[rev-vdW-DF2 on r2SCAN+rVV10 geometries] densified amorphous SiO2, one CO2 molecule, at one cell's bottleneck, in a ring of 8 Si and 8 O atoms, centred 2.11 Å from the nearest atom of the undisturbed glass, closest contact C to O 2.43 Å (remark: not checked against measurements; the glass is a bond-switching model; a lower path may be missing): E_a for permeation (highest transition state on the easiest route through the glass vs. the free gas) = 2.39 eV, activation energy for diffusion, from the most stable site to the top of the easiest path through the glass = 2.43 eV
[rev-vdW-DF2 on r2SCAN+rVV10 geometries] Si27C18O45H54 model of porous organosilicate glass (SiCOH) with two methyls for every three silicon atoms, one CO2 molecule, at one supercell's bottleneck, with a closest O–H contact of 2.63 Å and its centre 2.25 Å from the nearest atom of the empty host (remark: not checked against measurements; the glass is a bond-switching model; the gas only turns or shifts at the saddle; the top is approximate, as no saddle converged): E_a for permeation (highest transition state on the easiest route through the glass vs. the free gas) = -0.14 eV, activation energy for diffusion, from the most stable site to the top of the easiest path through the glass = 0.22 eV
[r2SCAN on r2SCAN+rVV10 geometries] amorphous SiOCN with 11% H (modelled as Si40O40N18C10H14), one Kr atom, at one cell's bottleneck, in a ring of 11 Si, 2 C, 2 N and 7 O atoms, centred 2.29 Å from the nearest atom of the undisturbed glass, closest contact Kr to H 2.47 Å (remark: not checked against measurements; the glass is a bond-switching model): E_a for permeation (highest transition state on the easiest route through the glass vs. the free gas) = 0.81 eV, activation energy for diffusion, from the most stable site to the top of the easiest path through the glass = 0.91 eV
[r2SCAN on r2SCAN+rVV10 geometries] Si32C16O48H32 supercell representing OSG (SiCOH) with one CH2 bridge per three oxygen bridges, one CO2 molecule, passing through a ring of 8 Si, 2 C and 6 O at one cell's bottleneck, centered 1.58 Å from the nearest atom of the glass before gas insertion, closest approach O to H 2.32 Å (remark: not checked against measurements; the glass is a bond-switching model): E_a for permeation (highest transition state on the easiest route through the glass vs. the free gas) = 0.68 eV, activation energy for diffusion, from the most stable site to the top of the easiest path through the glass = 0.84 eV
[r2SCAN on r2SCAN+rVV10 geometries] hydrogenated amorphous carbon (a-C:H) with 36% H (modelled as C96H54), one Kr atom, at one cell's bottleneck, in a ring of 24 C atoms, centred 1.75 Å from the nearest atom of the undisturbed glass, closest contact Kr to H 2.17 Å (remark: not checked against measurements; the glass is a bond-switching model): E_a for permeation (highest transition state on the easiest route through the glass vs. the free gas) = 2.51 eV, activation energy for diffusion, from the most stable site to the top of the easiest path through the glass = 2.49 eV
[r2SCAN+rVV10] B/P co-doped amorphous silica (3 B and 2 P per 14 Si, Si28B6P4O75 supercell), one Kr atom (remark: not checked against measurements; the glass is a bond-switching model; in some cells counted from a lower form of the glass): median permeation barrier over 5 cells (highest point on the lowest-barrier path through the glass, relative to the free gas) = 1.53 eV, ZPVE-corrected permeation energy barrier (top of the easiest percolation path through the glass, free gas taken as zero, median over 5 cells) = 1.55 eV, median diffusion activation energy E_D (5 cells, maximum along the most favourable pathway through the glass, measured from the most stable site) = 1.69 eV, median ZPE-corrected diffusion barrier over 5 cells, from the most stable site to the highest point of the easiest path through the amorphous network = 1.69 eV
[r2SCAN+rVV10] hydrogenated amorphous silicon nitride (SiN:H) with 20% H (modelled as Si44N62H26), one N2 molecule, at one cell's bottleneck, in a ring of 6 Si and 6 N atoms, centred 1.07 Å from the nearest atom of the undisturbed glass, closest contact N to H 2.14 Å (remark: not checked against measurements; the glass is a bond-switching model; for the intact gas, which may also react with the glass): E_a for permeation (highest transition state on the easiest route through the glass vs. the free gas) = 3.63 eV, activation energy for diffusion, from the most stable site to the top of the easiest path through the glass = 3.99 eV, change in the permeation barrier due to zero-point motion = 0.06 eV